DFT results

MgAuZn in I4mm, no. 107 was studied in r2SCAN meta-GGA, where its Au-5d N(E_F) per eV per Au atom equals 0.037 and its Zn-3d N(E_F) per eV per Zn atom equals 0.003.
Within r2SCAN meta-GGA, Sc2Ir3Si in R-3m, no. 166 is found to have a width of the energy range where the principal components of Re ε differ in sign of 0.00 eV and an absorptive part ε_2 of the interband dielectric function averaged from 800 to 2500 nm of 41.
Within r2SCAN meta-GGA, La2Pd6P3 in P-62m, no. 189 is found to have a resistivity–mean free path product along the worst axis of 28.9 ×10⁻¹⁶ Ω m².
Within r2SCAN meta-GGA, Sc8SiSe4S3 in R-3m, no. 166 is found to have a plasma energy of 3.58 eV, a r.m.s. Fermi speed of 4.50 ×10⁵ m/s, a ρ_0λ product of 18.7 ×10⁻¹⁶ Ω m², a lowest free-carrier plasma energy of 2.86 eV, an ω_p,max of 3.90 eV and a ρ × λ (best axis) of 15.9 ×10⁻¹⁶ Ω m².
Within r2SCAN meta-GGA, Sc4GeCSb in Cmcm, no. 63 is found to have a position of the reflectivity dip of 740 nm and a R at the reflectance dip of 39 %.
Within r2SCAN meta-GGA, LiZn4P3 in R-3m, no. 166 is found to have an energy separation between the two highest valence bands of 0.00 eV.
Y6PaO12 in R-3 was studied in r2SCAN meta-GGA, where its DOS at the Fermi level equals 0.56 per eV per atom.
Within r2SCAN meta-GGA, Ba2AgGa3 in Fmmm, no. 69 is found to have a minimum Ga–Ga interatomic distance of 2.49 Å, a shortest Ag–Ga distance of 2.70 Å and a shortest Ba–Ag distance of 3.50 Å.